{"compound": "Ag(111)/BeS(110) Schottky contact", "method": "r²SCAN+rVV10 with HSE06 band edges", "remark": "this method failed a lab check: a barrier's change between two metals on one substrate", "electron barrier [eV]": 1.34, "hole barrier [eV]": 2.74}
{"compound": "monolayer WSi2N4 on Ru(0001)", "method": "r²SCAN+rVV10 with HSE06 band edges", "remark": "this method failed a lab check: a barrier's change between two contacts, against spectra", "electron barrier [eV]": 0.933, "hole barrier [eV]": 1.76}